DFT results

Task: estimate the r²SCAN+rVV10 result for monoclinic Ba6P2NSe (P21/c).
Answer: magnetisation 0.033 T and spin polarisation at Fermi level 86 %

Task: estimate the r²SCAN result for cubic NbMnRuRh (F-43m).
Answer: magnetisation 0.96 T and spin polarisation at Fermi level -8 %

Q: What does r²SCAN give for tetragonal Fe3Ni (P4/mmm)?
A: The magnetisation is 2.33 T and the spin polarisation at Fermi level is -51 %.

Q: What does r²SCAN give for Sc5SiTe4 (I4/m)?
A: The magnetisation is 0.034 T and the spin polarisation at Fermi level is -7 %.